Calculated properties

Al(CH₃)₃Cl on Al/Cu-terminated θ-CuAl₂(101) by rev-vdW-DF2 → shortest Cl–Al bond length between adsorbate and surface 2.27 Å, r_max(Al–C), adsorbate-internal bonds 2.02 Å, Al–Cl bond distance in the adsorbate 2.55 Å
atomic Cl adsorbed on Al/Cu-terminated η2-CuAl(001) (axes b < c < a) by rev-vdW-DF2 → shortest Cl–Al bond length between adsorbate and surface 2.17 Å